formula	symmetry	system	method	remark	result
Fe₂CuAl₃	P4/mmm, tetragonal	-	DFT (PBEsol)	-	lowest optical phonon at the zone centre (negative if imaginary) 151.1 cm⁻¹
Ni₂AuGa	P4/mmm, tetragonal	under biaxial strain of +1.2% in the (001) plane	HSE12s	-	volume 13.0 Å³/atom
Fe8In	I4/mmm	-	DFT (PBEsol)	-	volume 12.0 Å³/atom
VPd₂Pt	P4/mmm, tetragonal	biaxially strained by -2.4% in the (100) plane, cell otherwise fixed	DFT (r2SCAN)	without LO-TO splitting	top optical phonon 240 cm-1